Computed values

Q: What does r²SCAN+rVV10 give for a single Mo adatom on Ru(0001) with Si in a quarter of its top layer (remark: this method missed its lab check on metal adatoms; the slab's magnetism may be an artefact; the added element's arrangement is assumed)?
A: The ΔE_ads from the free atom (negative = exothermic) is -4.553 eV.

Q: What does GGA-PBEsol give for P/Cu(111) (single adatom) (remark: not checked against measurements)?
A: The ΔE_ads from the free atom (negative = exothermic) is -4.146 eV.